Calculated properties

Calculations on an unsupported 6-cation-layer Hf$_{0.5}$Zr$_{0.5}$O$_{2}$ (001) slab cleaved from the monoclinic P21/c phase (alternating Hf and Zr planes, 4 H$_{2}$O adsorbed per 27 Å² cell on each surface) with r2SCAN+rVV10 (remark: not checked against measurements; some molecules are loosely bound and turn easily; sensitive to the arrangement of H; the k-mesh can miss a band edge) yield a bulk-referenced electron affinity (lower-vacuum-level side) of 2.37 eV.
With transition-state theory on RPBE, we obtain for a N adatom on Ni(100) (remark: the same calculation in r2SCAN+rVV10 missed its lab check on barriers) a jump rate per path along the easiest diffusion direction at 25 °C of 3.4e-11 s⁻¹, a jump rate per path along the easiest diffusion direction at 100 °C of 1.6e-06 s⁻¹, a jump rate per path along the easiest diffusion direction at 250 °C of 0.33 s⁻¹ and a jump rate per path along the easiest diffusion direction at 400 °C of 290 s⁻¹.
Calculations on an unsupported (101) slab of rutile GeO$_{2}$ (space group P42/mnm) containing 6 cation layers ((2×1) surface cell of 46 Å², 5 HF adsorbed per side) with PBEsol on r2SCAN+rVV10 geometries (remark: not checked against measurements) yield a surface energy σ (mean of both faces, relative to the crystal and free HF at 0 K) of -0.9 J m⁻², a relative energy (bulk P42/mnm rutile plus free HF at 0 K taken as zero) of -224.8 meV per cation and an E$_{ads}$ per HF on the clean slab (negative if exothermic) of -1.469 eV.
Calculations on an In atom (bonded to 7 O; to 6 O without the defect; 3.04 Å from the defect) at an O vacancy (charge +2; the missing O was bonded to 2 In and 1 Ga; nearest metals Ga at 2.0 Å, In at 2.3 Å, In at 2.5 Å, Ga at 2.7 Å and In at 3.0 Å) in amorphous In-Ga-O with In:Ga = 2:1 with HSE06 on r2SCAN geometries (remark: such values missed their lab check, which had only other elements; a learned potential made the glass) yield a ¹¹⁵In nuclear quadrupole coupling constant (C_Q) of -225 MHz.